{"formula": "Rb2PoCl6", "sg": "Fm-3m, cubic", "xc": "MS-B86bl", "E_f [eV atom⁻¹]": -1.3}
{"formula": "Bi2Sr2O2Te3", "sg": "C2/m, monoclinic", "xc": "SevenNet-l3i5 (machine-learned potential)", "remark": "without LO-TO splitting", "highest Γ-point phonon frequency [1/cm]": 514}